| Compound | Case | Theory | Remark | Average O 1s chemical shift from the mean oxygen binding energy in the defect-free film (7 sites) [eV] | O 1s core-level shift (CLS) from the mean O 1s BE of the defect-free film, minimum across 7 sites [eV] | Highest O 1s core-level shift among 7 sites, relative to the mean O 1s binding energy of the defect-free film [eV] | O 1s ΔBE spread (1σ over 7 sites) [eV] |
|---|---|---|---|---|---|---|---|
| a-InGaZnO4 model prepared by cooling at 3 K/ps | O atom (of those within 4 Å) whose 1s level changes most at an O vacancy holding two H (charge 0) | r2SCAN ΔSCF | not checked against measurements; a learned potential made the glass; some sites include a lasting rearrangement of the glass | -0.23 | -0.68 | 0.20 | 0.33 |